Crystal; Method; Remark; Thermal ionisation energy of the acceptor [eV]
lithium-doped Cu2O with a dopant concentration of 10^18 cm⁻³, annealed at 400 °C after growth at 1100 °C, an anion share of 1 and a hydrogen partial pressure of 10^−2 bar; VASP (PBEsol); hydrogen from H2 or its compound with the anion, whichever gives it the lower chemical potential; 0.145